trigonal RbPdO<sub>6</sub>Br in P312, constrained to the CsPdO<sub>6</sub>Br lattice
functional: PBEsol
remark: without LO-TO splitting
maximum zone-center phonon frequency (no LO-TO splitting): 644 1/cm

orthorhombic Zr-Ta-Ni compound Zr<sub>3</sub>TaNi<sub>2</sub> in Fmm2
functional: EAM (force field)
B<sub>0</sub>: 142 GPa

tetragonal Pd-Ag-Ga compound Pd<sub>2</sub>AgGa in P4/mmm
functional: PBEsol
DOS within ~0.4 eV of E<sub>F</sub>: 0.293 states/eV per atom
largest normal-mode wavenumber at the simulation cell's Brillouin-zone center: 227.9 1/cm

trigonal Zr<sub>2</sub>Sn<sub>2</sub>PtS<sub>10</sub> (zirconium tin platinum sulfide) in P-3m1
functional: HSE06
theoretical E<sub>g</sub>^dir: 1.987 eV

RbMoSeO6 in P312, +3% uniaxial strain along [11-20]
functional: HSE06
theoretical band-gap energy: 0.00 eV

Si2CN4 in Aea2, +1.2% uniaxial strain along [100]
functional: HISS
lowest ω<sub>opt</sub>(Γ) (< 0 if imaginary): 110.9 1/cm

ZrSn2Se6 in C2/m
functional: r2SCAN+rVV10
average volume per atom: 26.4 Å^3/atom

orthorhombic LiSi<sub>2</sub>P<sub>3</sub> in Imm2
functional: SOGGA11-X
theoretical E<sub>g</sub>^dir: 2.625 eV